First-principles data

## B(11$\bar{2}$0) deposited on Ge(110)
r2SCAN+rVV10 with HSE06 band edges results
valence-band offset (B minus Ge): -0.0480 eV
conduction-band offset (B minus Ge): 1.33 eV

## HfSe$_{3}$(10$\bar{1}$) deposited on BaSnO$_{3}$(110)
r2SCAN+rVV10 with HSE06 band edges results
valence-band offset (HfSe$_{3}$ minus BaSnO$_{3}$): 2.84 eV
conduction-band offset (HfSe$_{3}$ minus BaSnO$_{3}$): 1.09 eV

## La$_{2}$Si$_{2}$O$_{7}$(001) deposited on MnPS$_{3}$(001)
r2SCAN+rVV10 with HSE06 band edges results
valence-band offset (La$_{2}$Si$_{2}$O$_{7}$ minus MnPS$_{3}$): -1.50 eV
conduction-band offset (La$_{2}$Si$_{2}$O$_{7}$ minus MnPS$_{3}$): 2.46 eV

## CaS(100) deposited on AgLaOS(001), coincidence cell 2
r2SCAN+rVV10 with HSE06 band edges results
valence-band offset (CaS minus AgLaOS): -1.00 eV
conduction-band offset (CaS minus AgLaOS): 0.00228 eV

## SnO$_{2}$(100) deposited on AlInP$_{2}$(100) [zincblende (110)], coincidence cell 2
r2SCAN+rVV10 with HSE06 band edges results
valence-band offset (SnO$_{2}$ minus AlInP$_{2}$): -2.83 eV
conduction-band offset (SnO$_{2}$ minus AlInP$_{2}$): -2.17 eV

## P42/nmc ZrO2(001) on F-43m GaAs(100)
r2SCAN+rVV10 with HSE06 band edges results
valence-band offset (ZrO$_{2}$ minus GaAs): -4.53 eV
conduction-band offset (ZrO$_{2}$ minus GaAs): -0.139 eV

## 4H SiC(11-20) on P4/mbm RbAlF4(001)
r2SCAN+rVV10 with HSE06 band edges results
valence-band offset (SiC minus RbAlF$_{4}$): 1.51 eV
conduction-band offset (SiC minus RbAlF$_{4}$): -5.00 eV

## MgTe$_{2}$(100) deposited on BAs(110)
r2SCAN+rVV10 with HSE06 band edges results
valence-band offset (MgTe$_{2}$ minus BAs): -0.361 eV
conduction-band offset (MgTe$_{2}$ minus BAs): -0.373 eV

## CuGaSe$_{2}$(110) deposited on SiC$_{2}$N$_{4}$(100), coincidence cell 2
r2SCAN+rVV10 with HSE06 band edges results
valence-band offset (CuGaSe$_{2}$ minus SiC$_{2}$N$_{4}$): 1.59 eV
conduction-band offset (CuGaSe$_{2}$ minus SiC$_{2}$N$_{4}$): -2.61 eV

## MgMoN$_{2}$(0001) deposited on OsP$_{2}$(001)
r2SCAN+rVV10 with HSE06 band edges results
valence-band offset (MgMoN$_{2}$ minus OsP$_{2}$): 0.927 eV
conduction-band offset (MgMoN$_{2}$ minus OsP$_{2}$): 0.829 eV

## CaPtO$_{3}$(010) deposited on hexagonal MoTe$_{2}$(0001)
r2SCAN+rVV10 with HSE06 band edges results
valence-band offset (CaPtO$_{3}$ minus MoTe$_{2}$): -0.220 eV
conduction-band offset (CaPtO$_{3}$ minus MoTe$_{2}$): 1.68 eV

## BAs(111)B deposited on NaYS$_{2}$(0001)
r2SCAN+rVV10 with HSE06 band edges results
valence-band offset (BAs minus NaYS$_{2}$): 1.37 eV
conduction-band offset (BAs minus NaYS$_{2}$): -0.0526 eV